Simulation summary

Calculations on a Ga atom (neighbours O at 1.84, 1.84, 1.90 and 1.92 Å; nearest metal Zn at 3.02 Å; 4.48 Å from the defect) at an O vacancy (charge +1; the missing O was bonded to 1 In and 3 Zn; nearest metals In at 1.9 Å, Zn at 2.3 Å, Zn at 2.3 Å, Zn at 2.5 Å and Ga at 3.8 Å) in amorphous InGaZnO4 of low density (5.24 g/cm³) with LAK on r2SCAN geometries (remark: a learned potential made the glass; this form is never the stable one in HSE06) yield a net s spin on the atom (in its PAW sphere) of 0.006 electrons, a net p spin on the atom (in its PAW sphere) of 0.005 electrons and a net d spin on the atom (in its PAW sphere) of 0.001 electrons.